Calculated properties

Calculations on Li2PbSe4Th (P2/m, monoclinic) with DFT-HSE06 yield a calculated E_g of 1.85 eV.
Calculations on α-O5V2 with DFT-HSE06 (remark: doubtful: it relaxed to a cell whose proportions differ from the given one's by over 8%) yield a calculated E_g of 3.73 eV. In experiments on it, the band gap is 2.23 eV.